First-principles data

r2SCAN+rVV10 run on triclinic C17H21N (P-1, triclinic) finished: electron DOS mass m_de = 13 m0, conduction-band effective DOS at 300 K = 1.1e+21 per cm³, energy separation to the next conduction band = 0.00 eV, effective mass of a hole (m*_h) = 11 m0, density-of-states mass m_d* for holes = 6.7 m0, effective valence band density of states (300 K) = 4.4e+20 per cm³
r2SCAN run on orthorhombic AgS3ScSn (Cmcm, orthorhombic) finished: second-order elastic constant C44 = 13.9 GPa, second-order elastic constant C55 = 25.3 GPa, second-order elastic constant C66 = 23.3 GPa